HSE06 on r2SCAN geometries (VASP) gives Ga on C's site at the intrinsic stacking fault on (111) in C (Fd-3m) (charge 0, with its carrier, as in a heavily doped crystal, relative to its site in the bulk) (remark: not checked against measurements; the cell has little or no gap) a site energy (0.3 Å from the fault's middle, in hexagonal stacking) of -0.664 eV and a site energy (1.8 Å from the fault's middle, in hexagonal stacking) of -0.313 eV.
r²SCAN gives Ta on Hf's site next to interstitial H in HfO2 (Pca21) (charge 0, C1 symmetry, local vibrational mode: the 2nd highest of 3) an isotope shift of the harmonic wavenumber (D in place of the defect's H) of -344.6 cm-1 and a harmonic H/D wavenumber ratio (D in place of the defect's H) of 1.364.
PBEsol on rescaled r2SCAN geometries gives cleavage through a sheet of In on Cu sites in the (111) plane of Cu (Fm-3m) (18.09 In per nm² or 1 per primitive cell of the plane, neutral cell, cut between atomic planes 2.06 Å apart) (remark: the same calculation in r2SCAN missed its lab check) a change in the relaxed work of separation per In atom (its segregation energy from the crystal to the new surface, negative if it embrittles) of -0.65 eV and a relative change in the relaxed work of separation (from the pure crystal's) of -57.9 %.
HSE predicts that the chromium–tin complex (Cr$_\text{i}$–Sn$_\text{Si}$) in c-Si (charge +1, spin 5/2, about C2v symmetry, nucleus: Si with 4 Si at 2.35 to 2.42 Å and 1 Cr at 2.74 Å, 2.74 Å from the atom with the most spin) (remark: the isotropic part lacks core polarization) has an isotropic ²⁹Si hyperfine coupling a of 2.43 MHz and an axial ²⁹Si hyperfine coupling b (A∥ = a + 2b) of -1.43 MHz.
RPBE//r2SCAN+rVV10 gives the ligand transfer F* + AlCl(CH3)2 → CH3* + AlFCl(CH3), which hands CH3 to a top In atom (originally bonded to 3 O and 3 F; already with 2 CH3 in place of as many F; already 2.7 Å from its original site) on fluorinated (111)-oriented slab of bixbyite In$_{2}$O$_{3}$ with 3.4 × 10¹⁴ fluorine atoms per cm² (1.78 nm² cell) (remark: r2SCAN+rVV10 missed its lab check on barriers; other bonds change too; the barrier may be largely the molecule's release from another site; the reagent may bind far more strongly at the surface's O) an overall barrier (largest rise from any state to a later one, desorption included) of 1.34 eV.
r²SCAN predicts that the zirconium–lanthanum complex (ZrAl–LaAl) in α-Al$_{2}$O$_{3}$ (in its lowest form at each charge) (remark: not checked against measurements) has a relaxation volume (charge -1, Fermi level at the valence band top) of 34.2 Å³ and a relaxation volume (charge -1, Fermi level at the conduction band bottom) of 26.3 Å³.
rev-vdW-DF2 gives the band of the Mo-Cl stretch of Cl bonded to Mo (one mode per cell) at the reacting site after the step MoO2Cl2 → MoOCl2* + O* on bare Co(0001) (0.8 nm² cell) (remark: such values missed their lab check in r2SCAN+rVV10; the product may have lower forms) a harmonic wavenumber of 385 cm-1.
rev-vdW-DF2 predicts that the dissociation of adsorbed Al(CH$_{3}$CH(CH$_{2}$)CH$_{3}$)(Cp) into adsorbed Al(CH$_{3}$CH(CH$_{2}$)CH$_{3}$) and adsorbed Cp on the Al/Ru-terminated RuAl(110) surface has a Al-C distance in the transition state (breaking bond) of 2.80 Å, a magnitude of the transition state's imaginary frequency (rigid slab) of 118 cm-1, a net Bader charge on the adsorbate in the transition state of 0.26 e and a zero-point correction to the forward barrier of -0.02 eV.
r2SCAN+rVV10//rev-vdW-DF2 gives SiH$_{4}$ on acac-precovered Mo(110) (2.3 acac/nm²) (1.75 nm² cell, acac: acetylacetonate) (remark: the same calculation in rev-vdW-DF2 missed its lab check on clean surfaces; an adsorbed state may be short-lived; it may split as it lands; the layer has a lower arrangement that the search missed; the clean surface's cell may differ in width) a change in adsorption energy from the clean surface (positive if weaker) of 0.12 eV.
HSE06 on r2SCAN geometries predicts that an O atom (bonded to 3 Ga; 2.50 Å from the defect) at interstitial H (charge -1; as H on metal; nearest metals Ga at 1.6 Å, Ga at 2.3 Å, Ga at 2.4 Å, Ga at 2.9 Å and In at 3.2 Å) in amorphous In-Ga oxide (In:Ga = 1:5) (remark: such values missed their lab check; a learned potential made the glass; usually not the lowest form at this charge) has a quadrupole coupling C_Q of ¹⁷O of 6.39 MHz.
ωB97X-D3(BJ) predicts that the reactant complex of the gas-phase protolysis Sc(Me-amd)Cp2 + N2H4 → Sc(Me-amd)(NH2NH)Cp + CpH (singlet; Me-amd: N,N'-dimethylacetamidinate) has an entropy at 298 K and 1 bar relative to the separated reactants of -192.1 J/(mol K) and a total Hirshfeld charge on the first reactant's atoms of -0.18 e.
r2SCAN+rVV10 gives a single layer of MoS$_{2}$ in which 2.9 sulfur atoms per nm² have each been exchanged for 2 O (1.40 nm² cell) (remark: a rebuilt layer, which a real surface needn't reach; this coverage is unstable against its neighbours, or a lower structure was missed) a mean Bader charge (added O bonded to 3 Mo, with at least one of those over 0.6 Å above it) of -1.12 e and a mean O-Mo bond length (added O bonded to 3 Mo, with at least one of those over 0.6 Å above it) of 2.074 Å.